* Zn2TaN3 (Cmc21), electrons: HSE06 + spin-orbit coupling Seebeck coefficient at 600 K and a carrier concentration of 1e+18 cm⁻³ -575 uV/K, Seebeck coefficient at 600 K and a carrier concentration of 1e+19 cm⁻³ -378 uV/K, Seebeck coefficient at 600 K and a carrier concentration of 1e+20 cm⁻³ -196 uV/K, Seebeck coefficient at 600 K and a carrier concentration of 1e+21 cm⁻³ -90 uV/K
* SrNiP2O7 (P21/c), at 600 K: r2SCAN+U ω at 50% κ_ph accumulation (100 nm grains) 61 cm⁻¹, ω at 90% κ_ph accumulation (100 nm grains) 193 cm⁻¹
* quartz-type BAsO4 (P3121), at 600 K: r2SCAN meta-GGA third-order force as a percentage of the second-order force for classical thermal displacements 19, % of heat-carrying phonon scattering from 4ph processes 23, percent of lattice heat conduction due to interband phonon tunneling 13
* LTO NiLa₂O₄: PBEsol+U position of the strongest infrared absorption band 241 cm⁻¹, integrated molar absorption coefficient of the strongest IR band 2005 km/mol, total infrared absorption intensity 5854 km/mol, highest polar longitudinal optical phonon frequency 671 cm⁻¹
* Sn₂Ag₃Si₃P₆ (I4̄3m, no. 217), electrons: r2SCAN + spin-orbit coupling (remark: The undoped crystal's own electrons and holes change the coefficient by 10 μV/K or more up to 10¹⁹ per cm³ at 600 K and up to 10²⁰ at 900 K, and the second set's often at heavier doping and lower temperature too. Those values hang on the gap, and on giving electrons and holes the same relaxation time. r2SCAN usually makes a gap too narrow. HSE06 gives these bands a gap of 0.49 eV) Seebeck coefficient at room temperature and a carrier concentration of 1e+18 cm⁻³ -478 uV/K, Seebeck coefficient at room temperature and a carrier concentration of 1e+19 cm⁻³ -291 uV/K, Seebeck coefficient at room temperature and a carrier concentration of 1e+20 cm⁻³ -124 uV/K, Seebeck coefficient at room temperature and a carrier concentration of 1e+21 cm⁻³ -49 uV/K
* SnNiF₆ (R3̄, no. 148), at 300 K: r2SCAN+U κ_lat 7.3 W m-1 K-1, isotopically pure lattice thermal conductivity 7.3 W m-1 K-1, κ_lat (grain size 100 nm) 5.4 W m-1 K-1, thermal diffusivity due to phonons 2.7 mm²/s, constant-volume volumetric heat capacity ρc_v 2.65 MJ/(m³ K), anharmonic phonon linewidth as a percentage of phonon frequency (weighted by heat capacity) 2.5
* ZrNiTeO₆ (P3̄1c, no. 163): r2SCAN+U (remark: without LO-TO splitting) highest phonon wavenumber at q = 0 (without LO–TO splitting) 691 cm⁻¹
* TiGeSe4 (Cmc21): r2SCAN+rVV10 (remark: without LO-TO splitting) highest phonon wavenumber at q = 0 (without LO–TO splitting) 333 cm⁻¹
* In₄MnCuS₈ (R3m, no. 160): r2SCAN meta-GGA square root of the c-axis mean-square displacement (MSD) of S at 298 K 0.097 angstrom, rms vibrational amplitude of sulfur in a direction perpendicular to c at 298 K 0.099 angstrom
* vivianite (Fe₃(PO₄)₂·8H₂O): r2SCAN+U+rVV10 F_vib(50 K) 182 meV/atom, F_vib(100 K) 182 meV/atom, F_vib(200 K) 176 meV/atom, F_vib(298 K) 166 meV/atom, F_vib(600 K) 109 meV/atom, F_vib(1000 K) -9 meV/atom
* cadmium(II) sulfide (CdS) (P6₃mc, no. 186): r2SCAN meta-GGA average static dielectric constant 8.9, average polar optical phonon energy ħω_po 37 meV, ⟨ħω_ph⟩ 22 meV [measured: CdS (hexagonal, P63mc): static permittivity 8.9 (single crystal)]
* ScAuSrS₃ (P2₁/m, no. 11), at 300 K: r2SCAN meta-GGA third-order force as a percentage of the second-order force for classical thermal displacements 20, % of heat-carrying phonon scattering from 4ph processes 13, percent of lattice heat conduction due to interband phonon tunneling 9
* ZrNiPr₂O₆ (P2₁/c, no. 14): r2SCAN+U and HSE06 electronic contribution to the dielectric constant 4.42, ε_ionic 16.0, refraction index 2.10, n_max − n_min 0.043, normal-incidence reflectivity from ε_∞ 0.126, α_el 16.5 Å³ per formula unit
* CdSnAsP (I212121), at 600 K: r2SCAN+rVV10 a-axis lattice thermal conductivity of a single 100 nm grain 2.1 W m-1 K-1, b-axis κ_ph within one 100 nm crystallite 2.3 W m-1 K-1, lattice contribution to the thermal conductivity along c within one grain of size 100 nm 2.0 W m-1 K-1
* Sc₈As₄S₃ (C2/m, no. 12): r2SCAN meta-GGA TCR at room temperature 0.38 % per K, electrical resistivity at 77 K 5.0 micro-ohm cm, ρ_wire (8 nm, 300 K, best of three axes) 67 micro-ohm cm, 300 K current-weighted mean free path of conduction electrons 5.9 nm, Drude scattering time τ at room temperature 13 fs, Wiedemann–Franz estimate of κ_e at room temperature 16 W m-1 K-1
* NaP₄N₇ (C2/c, no. 15): r2SCAN meta-GGA dominant Raman mode frequency 501 cm⁻¹, percentage of the total Raman spectral area in the strongest line 20, Raman scattering efficiency S of the strongest mode 70 ×10⁻⁹ per cm per sr, differential Raman cross section per unit volume summed over all lines 350 ×10⁻⁹ per cm per sr, directionally averaged high-frequency permittivity 3.94